Task: estimate the r²SCAN result for ordered Ge0.5Si0.5SSe (C2, no. 5).
Answer: mean electron mass 0.75 m_e